DFT results

At the HISS level, ScNaGe2O6(001) in C2/c, monoclinic (film thickness 5.3 Å) shows a computed band gap Eg of 4.81 eV.

At the HSE06+D3 level, BiSF in P3m1, trigonal (remark: doubtful: it relaxed to a cell whose proportions differ from the given one's by over 8%) shows a computed band gap Eg of 2.27 eV.